crystal & symmetry & system & theory & remark & result \\
\hline
hcp Co & No. 194 & substitutional Re (Re$_{\mathrm{Co}}$) & PBEsol & the same calculation in RPBE missed its lab check & relaxation volume 2.2 Å³; slope of the formation energy with tensile biaxial strain in the (001) plane -74 meV/%; slope of the formation energy with tensile strain under uniaxial stress along [100] -22 meV/% \\
diamond cubic Si & No. 227 & H in an interstitial position (H$_{\mathrm{i}}$), charge +1, no free-carrier scattering & r²SCAN + T-matrix and Boltzmann transport & this method missed its lab check on dopants that give free carriers; rough, as an atom is too loosely held to be harmonic & lattice thermal conductivity at 300 K (1e17 defects/cm³) 165 W/(m K); lattice thermal conductivity at 300 K (1e18 defects/cm³) 164 W/(m K); lattice thermal conductivity at 300 K (1e19 defects/cm³) 156 W/(m K); lattice thermal conductivity at 300 K (1e20 defects/cm³) 126 W/(m K); lattice thermal conductivity at 300 K (1e21 defects/cm³) 77.0 W/(m K) \\
splitting of surface-bound Al(CH$_3$) into one aluminum adatom and adsorbed CH$_3$ on the (0001) face of ruthenium & - & - & optB88-vdW//rev-vdW-DF2 & the same calculation in rev-vdW-DF2 missed its lab check & activation barrier from the adsorbed reactant 0.87 eV \\
single gas-phase pair of neutral Se and Y atoms & - & lowest electronic state found, head-on collision, by centre-of-mass energy & scalar-relativistic CCSD(T) & not checked against measurements & distance of closest approach (at 1 eV) 1.863 Å; distance of closest approach (at 3 eV) 1.800 Å; distance of closest approach (at 10 eV) 1.652 Å; distance of closest approach (at 30 eV) 1.429 Å; distance of closest approach (at 100 eV) 1.132 Å; distance of closest approach (at 300 eV) 0.864 Å \\